Simulation summary

1. amorphous Si3N4, reaction Si-N + H2 → Si-H + H-N of one molecule with one Si-N bond, at one 1.79 Å bond picked for a low transition state, with the attacked Si bonded to 4 N, and the leaving N to 3 Si at angles of 108° and 123° to the bond: r2SCAN on r2SCAN+rVV10 geometries (remark: not checked against measurements; a learned potential made the glass) energy of the molecule beside the bond before it reacts (relative to the free gas and the empty glass) 0.97 eV
2. O(2×2)/Ru(0001) surface with hcp-site O at 1/4 ML coverage, Si atom (bonded to 2 N and 2 C) of intact adsorbed SiMe2(NMe2)2, coverage 0.99 per nm²: r2SCAN ΔSCF on r2SCAN+rVV10 geometries (remark: not checked against measurements; the hole is probably overscreened in this small cell) core-level Si 2p3/2 binding-energy shift (relative to Si bonded to 2 N and 2 C in gaseous SiMe2(NMe2)2, after adding the adsorbate-free surface's work function) 0.33 eV, final-state (screening) part of the Si 2p3/2 shift (relative to Si bonded to 2 N and 2 C in gaseous SiMe2(NMe2)2, after adding the adsorbate-free surface's work function) -1.54 eV
3. (0001) face of low quartz (SiO₂), initially adsorbate-free and closed by Si–O–Si linkages, with HBr adsorbed to an areal density of 0.7 nm⁻², 1.44 nm² cell: r2SCAN+rVV10 (remark: a rebuilt layer, which a real surface needn't reach) number of broken back bonds in the cell 1
4. B1 magnesium oxide, S incorporated on the O sublattice, net spin 1 μB at charge +1 and 0 μB at charge 0: DD-r2SCAN (remark: such values missed their lab check) emission width at 0 K (electron capture at charge +1) 0.68 eV
5. gaseous TiF4(NMe3), name: tetrafluoro(trimethylamine)titanium: ωB97M-V//ωB97X-D3(BJ) change in the cation's energy on relaxing from the neutral's geometry (the cation is in loosely held pieces) -1.99 eV, change in the anion's energy on relaxing from the neutral's geometry -0.85 eV
6. OH⁻-induced Si–Si cleavage of SiH₂F-SiH₃ in water (cluster model for Si), 3 further explicit waters, etchant at 1 mol/L, associative path: LC-ωPBE-D3(BJ)/SMD//B3LYP-D4 (remark: this method missed its lab check; no saddle was found, so a constrained structure stands in for it; in ωB97M-V/SMD it lies below a neighboring minimum, so is no barrier from that side) Gibbs energy of the first transition state relative to the separated reactants (Si-O forms and H transfer, 25 °C) 32.8 kJ/mol
7. bare amorphous Al2O3, methoxo(methyl)bis(methylcyclopentadienyl)hafnium adsorbed, 1.11 nm² cell, gas at 10 Pa: transition-state theory on r2SCAN+rVV10 (remark: one patch of a glass that a learned potential made; the adsorbed molecule has a nearly broken bond) log10 of the equilibrium fractional coverage by the intact molecule, ignoring reactions (250 °C) 0.0
8. gas-phase dissociative electron attachment e⁻ + Rh(OMe) → Rh + OCH3⁻: PBE0-D3(BJ)//ωB97X-D3(BJ) (remark: not checked against measurements; a ground state's spin is unsure; an atom's spin-orbit lowering may be too small) thermochemical threshold energy at 0 K 1.00 eV
9. amorphous indium gallium oxide with an atomic In:Ga ratio of 3:1, O atom (neighbours Ga at 1.82 Å (which has 4 O), In at 2.08 Å (5 O), In at 2.13 Å (5 O)), defect-free, quenched sample 3: HSE06 ΔSCF on r2SCAN geometries (remark: not checked against measurements; a learned potential made the glass) core-level O 1s binding-energy shift (relative to its element's mean in the defect-free film) 0.23 eV
10. monoclinic hafnium oxide (P2₁/c), Ta incorporated on the Hf sublattice complexed with a H interstitial, charge 0, C1 symmetry, local vibrational mode: the 2nd highest of 3: DFT-r2SCAN share of the mode's kinetic energy (on the defect's H) 0.95, share of the mode's kinetic energy (on an O 2.13 Å from the defect's H) 0.03
11. gaseous SnCl4(NMe3)⁻, doublet, anion of: tetrachloro(trimethylamine)tin: ωB97X-D3(BJ) zero-point energy 3.458 eV
12. gas-phase reaction GaHF2 → GaHF + F: a collision-limit estimate on PBE0-D3(BJ) (remark: not checked against measurements) log10 of an upper bound on the high-pressure rate constant in s⁻¹ (200 °C) -39.6, log10 of an upper bound on the high-pressure rate constant in s⁻¹ (300 °C) -29.7, log10 of an upper bound on the high-pressure rate constant in s⁻¹ (400 °C) -22.7
13. SiOₓ glass (x = 1.75, simulated as Si₄₀O₇₀), reaction Si-Si + HF → Si-F + H-Si of one molecule with one Si-Si bond, mean over 3 typical bonds: rev-vdW-DF2 on r2SCAN+rVV10 geometries (remark: barely checked against measurements; the glass is a bond-switching model; probably about 0.2 eV too low, to judge by coupled cluster on molecules; many such bonds gave no path) transition-state energy (relative to the free gas and the empty glass) 1.56 eV, activation barrier (from the molecule's lowest state beside the bond) 1.78 eV
14. gas-phase reaction SiCl3(NHiPr) → SiHCl3 + HN=CMe2: transition-state theory on ωB97M-V//PBE0-D3(BJ) (remark: not checked against measurements) log10 of the high-pressure rate constant in s⁻¹ (200 °C) -18.3, log10 of the high-pressure rate constant in s⁻¹ (300 °C) -12.8, log10 of the high-pressure rate constant in s⁻¹ (400 °C) -9.0
15. Gd-substituted wurtzite Al₀.₆₇Sc₀.₃₃N (2.08% cation-site substitution), stress-free, one quasi-random Al31Sc16GdN48 cell, single domain: DFT-HSE06 (remark: not checked against measurements) piezoelectric constant e33 2.54 C/m², piezoelectric constant e31 -0.71 C/m², piezoelectric constant e15 -0.25 C/m², piezoelectric constant e31,f of a clamped film -2.36 C/m²
16. cubic cobalt disilicide (Fm-3m), fluorite-type structure, in shear on (111) along [-1-12], other stresses relaxed: DFT-r2SCAN (remark: not checked against measurements; in r2SCAN an instability sets in before the peak; the crystal gives way abruptly) engineering shear strain at the peak stress 42 %